Crystal & Symmetry & Case & Method & Remark & Result \\
\hline
orthorhombic BaZnO$_{2}$ & Pna2$_{1}$, orthorhombic & - & r²SCAN & - & refractive index for light polarized along the a axis 2.026; refractive index n$_{b}$ (E ∥ b) 1.947; refractive index for light polarized along the c axis 1.950 \\
(NH4)2NaAlF6 & Fm-3m & holes & HSE06 with spin–orbit coupling & The holes are so heavy that they may hop rather than move in bands, which the calculation assumes & Seebeck coefficient at 900 K and a carrier concentration of 1e+18 cm⁻³ 910 μV/K; Seebeck coefficient at 900 K and a carrier concentration of 1e+19 cm⁻³ 712 μV/K; Seebeck coefficient at 900 K and a carrier concentration of 1e+20 cm⁻³ 513 μV/K; Seebeck coefficient at 900 K and a carrier concentration of 1e+21 cm⁻³ 314 μV/K \\